crystal & space group & system & functional & remark & top zone-centre optical mode [cm-1] \\
\hline
Heusler VFe2Al & - & under biaxial strain of -0.5% in the (001) plane & r²SCAN & without LO-TO splitting & 400 \\
tetragonal RuPdSi & P4/nmm, tetragonal & - & GGA-PBEsol & without LO-TO splitting & 413 \\
tetragonal NaAlSiO4 & I-4, tetragonal & - & SevenNet-l3i5 (machine-learned potential) & without LO-TO splitting & 940 \\
NbV5 & Cmmm & - & MACE-MPA-0 (machine-learned potential) & without LO-TO splitting & 265 \\
monoclinic Mn5Pt & C2/m, monoclinic & - & GGA-PBEsol & doubtful; without LO-TO splitting & 281 \\
rhombohedral In2O6BrCl & R3m, rhombohedral & - & BLYP & without LO-TO splitting & 765 \\
orthorhombic WCrOs & Imma, orthorhombic & - & PET-OMat-S (machine-learned potential) & without LO-TO splitting & 323 \\
CrTa4VB6 & P2/m & - & GGA-PBEsol & without LO-TO splitting & 701 \\
MnAl2Ge & Cmcm & - & PET-OMat-S (machine-learned potential) & without LO-TO splitting & 350 \\
trigonal B6P3BiSb2 & P3m1, trigonal & - & GGA-PBEsol & without LO-TO splitting & 769 \\
tetragonal BaZnGa2In & I-4m2, tetragonal & - & PET-MAD-S 1.6 (machine-learned potential) & without LO-TO splitting & 190 \\
Ca2HfFeO6 & Fm-3m & - & GGA-PBEsol & without LO-TO splitting & 887 \\
orthorhombic Ge2N2O & Imm2, orthorhombic & - & GGA-PBEsol & without LO-TO splitting & 874 \\
cubic SnPo & F-43m, cubic & - & LDA & without LO-TO splitting & 111 \\
monoclinic Pt3Pd4Sn & C2/m, monoclinic & - & PET-OMat-S (machine-learned potential) & without LO-TO splitting & 185 \\
orthorhombic CeFeGa2 & Cmcm, orthorhombic & - & GGA-PBEsol & without LO-TO splitting & 268 \\
rhombohedral Cd6HgSe7 & R3m, rhombohedral & - & Stillinger-Weber (force field) & without LO-TO splitting & 259 \\
hexagonal MnWC2 & P6_3/mmc, hexagonal & - & GGA-PBEsol & without LO-TO splitting & 761 \\
hexagonal EuCu & P6_3/mmc, hexagonal & - & SevenNet-l3i5 (machine-learned potential) & without LO-TO splitting & 226 \\
tetragonal CeBiTe & P4/nmm, tetragonal & - & PET-OMat-S (machine-learned potential) & without LO-TO splitting & 118 \\
tetragonal Zr5TaSi4 & P4/m, tetragonal & - & PET-OMAD-S (machine-learned potential) & without LO-TO splitting & 402 \\
orthorhombic Ru2CoAl3 & Cmmm, orthorhombic & - & SevenNet-0 (machine-learned potential) & without LO-TO splitting & 304 \\
orthorhombic Lu3Pb7 & Cmmm, orthorhombic & - & GGA-PBEsol & without LO-TO splitting & 113 \\
FeRuO4 & Imm2 & - & CHGNet 0.3.0 (machine-learned potential) & without LO-TO splitting & 571 \\
trigonal TiV5 & P-3m1, trigonal & - & PET-OMat-S (machine-learned potential) & without LO-TO splitting & 259 \\
cubic Ti6InBi & Pm-3, cubic & - & PET-MAD-S 1.6 (machine-learned potential) & without LO-TO splitting & 284 \\
Nb2Sn & P63/mmc & - & MACE-MPA-0 (machine-learned potential) & without LO-TO splitting & 227 \\
trigonal Sn4TeS7 & P3m1, trigonal & +3% (0001) biaxial strain, out-of-plane dimension fixed & r2SCAN+D3(BJ) & without LO-TO splitting & 309 \\
trigonal BaPb2Te3 & P-3m1, trigonal & - & GGA-PBEsol & without LO-TO splitting & 120 \\
orthorhombic LuScSi2 & Amm2, orthorhombic & - & GGA-PBEsol & without LO-TO splitting & 386 \\
trigonal Hg5BeS3Se3 & P3m1, trigonal & - & PET-OMat-S (machine-learned potential) & without LO-TO splitting & 568 \\
rhombohedral YInCO & R-3m, rhombohedral & - & GGA-PBEsol & without LO-TO splitting & 575 \\